First-principles data

When TiRh2Al5 (Cm) (on the lattice of TiNi2Al5) is calculated with DFT-PBEsol, the density of states within about 0.2 eV of the Fermi level is 0.527 states/eV per atom. When Ta8Ni (I4/mmm) is calculated with SOGGA, the density of states within about 0.2 eV of the Fermi level is 0.872 states/eV per atom. We ran LDA (VWN) on NbNi2Pt3Al2 (P3m1) and found that its density of states within about 0.2 eV of the Fermi level is 0.532 states/eV per atom. We ran optB88-vdW on VCo6Ge (P4/mmm) (ε_biax = -1.5% in the (001) plane) and found that its density of states within about 0.2 eV of the Fermi level is 1.275 states/eV per atom, its spin polarisation near the Fermi level is -35.18 % and its largest spin moment on one atom is 1.282 μB.